Computed values

LaPtSb (P$\bar{6}$m2, No. 187) / DFT (r2SCAN) / density of states within about 0.2 eV of the Fermi level: 0.370 states/eV per atom / mean Fermi velocity: 3.637 10⁵ m/s / shear modulus (Hill average): 30.79 GPa / Young's modulus (Hill average): 83.43 GPa / elastic constant C11: 170.6 GPa / elastic constant C12: 130.9 GPa
copper aluminum telluride (R$\bar{3}$m, No. 166) / DFT (PBEsol) / density of states within about 0.2 eV of the Fermi level: 0.459 states/eV per atom / mean Fermi velocity: 5.987 10⁵ m/s
Ti$_{2}$AgIn (P4mm, No. 99), ε_[100] = +2%, uniaxial / r2SCAN+rVV10 / density of states within about 0.2 eV of the Fermi level: 0.802 states/eV per atom / mean Fermi velocity: 3.130 10⁵ m/s
Mn$_{6}$AgZnN$_{2}$ (P4/mmm, No. 123), ε_[110] = +1%, uniaxial / DFT (LDA) / density of states within about 0.2 eV of the Fermi level: 1.010 states/eV per atom / spin polarisation near the Fermi level: -15.02 % / largest spin moment on one atom: 2.662 μB / energy relative to the unstrained cell: 0.985 meV/atom / uniaxial stress, positive in tension: 3.056 GPa